Calculated properties

compound; space group; system; method; remark; result
Be2MgAs2; P-3m1, #164; -; r2SCAN+rVV10, under hydrostatic pressure; -; bulk modulus under hydrostatic pressure 83 GPa
Ba2SnBr3Cl3; P31m; -; HSEsol; -; net magnetic moment 0.00 μB per atom
P-aurous bromide; -; -; HSE06; -; calculated least direct gap 2.50 eV
PtNdGe; Pnma, #62; -; PBE; -; volume 21.1 Å³ per atom
Ir2FeB; Pnma, #62; -; r2SCAN; the magnetic order is undecided; "largest atomic moment 2.98 μB; magnetisation 0.00 T; size of the spin polarisation at Fermi level 0.0 %; lead of parallel spins over the best other order -1 meV per magnetic atom"
KFeCr2O8; C2/m; -; r2SCAN; -; "density 3.01 g/cm³; energy above competing phases -38 meV/atom; cohesive energy 4.82 eV/atom"
Bi2Ca4N; I4/mmm, #139; -; PBE; -; "density 5.12 g/cm³; energy above competing phases 51 meV/atom; cohesive energy 3.47 eV/atom; states at Fermi level 0.44 per eV per atom"
SiHCl3; Pnma, #62; -; HSE06; -; calculated band gap 7.51 eV
NiCo3H2; P-3m1, #164; -; r2SCAN+rVV10; -; net magnetic moment 0.98 μB per atom
LaRb3I6; R3, #146; -; a fit to the RPA's screening (on r2SCAN's bands); -; inverse range of the screening 1.09 Å⁻¹
ReO3Br; Cm; compare: mixture; PBEsol against the same mixture; -; energy in PBEsol above the mixture of its competing phases 162 meV per atom
LaKP2S6; P2_1, #4; -; r2SCAN; -; net magnetic moment 0.00 μB per atom
monoclinic LiYO2; P21/c; -; r2SCAN; -; formation energy -3.16 eV per atom
VFeK2O4; I-4, #82; -; r2SCAN+U; -; "density 3.29 g/cm³; energy above competing phases 134 meV/atom"
Lu2MgPtO6; P21/c; -; r2SCAN; -; "density 9.90 g/cm³; energy above competing phases 42 meV/atom; cohesive energy 6.05 eV/atom"
MoWBa2O6; I4/mmm, #139; -; r2SCAN+U; the magnetic order is undecided; "largest atomic moment 1.62 μB; magnetisation 0.00 T"
Pd2RbCsF6; I422, #97; nonmagnetic calculation; r2SCAN+rVV10; -; formation energy -2.10 eV per atom
OsNa3O6; P2_1, #4; -; r2SCAN; -; "density 4.63 g/cm³; energy above competing phases 52 meV/atom; cohesive energy 4.19 eV/atom"
NiLi2F6; P4_2/mnm, #136; -; r2SCAN+U; -; calculated least direct gap 2.43 eV
Cu2SiO4; I41/amd; -; PBEsol; -; "width of the frontier d band 1.29 eV; strongest hopping in the frontier d bands 0.100 eV; dimensions in which the strong hoppings join the ions 3; spread of the frontier d orbitals' levels 0.00 eV"
Tl2HgNa; P4/mmm, #123; -; r2SCAN; -; net magnetic moment 0.00 μB per atom
ZnCa2Si3; P6/mmm, #191; -; r2SCAN; -; formation energy -0.49 eV per atom
WVC2; R3m, #160; -; r2SCAN; the magnetic order is undecided; net magnetic moment 0.03 μB per atom
KPtF6 (potassium hexafluoroplatinate(V)); R-3, #148; -; r2SCAN; the magnetic order is undecided; "largest atomic moment 0.36 μB; magnetisation 0.10 T; size of the spin polarisation at Fermi level 100 %; lead of parallel spins over the best other order 3 meV per magnetic atom"